Calculated properties

The (111) surface plane of α-wolfram (16.4 Å thick film) was studied in DFT (PBEsol), where its mean distance to the nearest neighbour equals 2.639 Å, its distance between the film's outermost nuclei equals 14.93 Å and its shortest distance between two atoms equals 2.482 Å.

The (001) surface plane of monoclinic aluminium niobate (6.2 Å thick film) was studied in DFT (PBE), where its ionization energy equals 6.80 eV.

C_{N} (site 3 of 4) in GeSi2N4 (P21/m) (substituted fraction x = 1/16) was studied in DFT (PBE), where its net spin moment of the cell equals 1 μB and its largest spin moment on one atom equals 0.829 μB.

Within DFT (PBEsol), ordered Sn0.5Si0.5O2 (C2221) is found to have a volume of 16.2 Å³/atom.